Computed values

formula, symmetry, case, theory, density of electronic states g(E) within roughly 0.4 eV on either side of the Fermi level [states/eV per atom]
CaScS2 (calcium scandium sulfide), R-3m, "neutral N interstitial, 28-atom host supercell", GGA-PBEsol, 0.317
intermetallic Ta3W2Mo3, R-3m, "neutral W on the Mo site, 32-atom host supercell", GGA-PBEsol, 0.540
Al3BN2P2, P3m1, -, r²SCAN, 0.039
Ti3ZnO, Cmcm, "neutral Ti vacancy (site 1 of 2), 30-atom cell", GGA-PBEsol, 0.729
CaZn2GaSi (calcium zinc gallium silicide), I-4m2, -, AM05, 0.256
intermetallic Zr3Pd4, R-3, -, r²SCAN+SOC, 0.706
intermetallic ZrAuGa2, P4/mmm, "Ga-site Al, 1 in every 16 substituted", r²SCAN, 0.364
La4Ni3Pb4, R3, -, vdW-DF-cx, 0.784